Computed values

We ran r²SCAN on Ca2MgPAs [Cmc2_1, no. 36] (+0.8% biaxial strain in the (010) plane) and found that its unit-cell parameter a is 4.252 Å, its cell parameter along the b axis is 15.86 Å, its unit cell dimension c is 7.344 Å, its crystal density is 2.822 g/cm^3, its average nearest-neighbor distance is 2.714 Å and its d_min(Mg–first shell) is 2.535 Å.
We ran r²SCAN on Ba2Au2Sn [Immm] (+1.5% biaxial strain in the (100) plane) and found that its unit-cell parameter a is 4.771 Å, its cell parameter along the b axis is 6.671 Å, its unit cell dimension c is 9.745 Å, its crystal density is 8.431 g/cm^3, its average nearest-neighbor distance is 3.151 Å and its d_min(Ba–first shell) is 3.433 Å.
When the V-Pt-Zn compound VPt3Zn2 [P4/mmm, no. 123] is calculated with r²SCAN, the unit-cell parameter a is 2.783 Å, the unit cell dimension c is 10.95 Å, the crystal density is 15.02 g/cm^3 and the average nearest-neighbor distance is 2.667 Å.
We ran r²SCAN on InGa6As5Sb2 [Imm2] (+1% biaxial strain in the (001) plane) and found that its unit-cell parameter a is 4.185 Å, its cell parameter along the b axis is 4.193 Å, its unit cell dimension c is 40.67 Å, its crystal density is 5.358 g/cm^3, its average nearest-neighbor distance is 2.530 Å and its d_min(As–first shell) is 2.491 Å.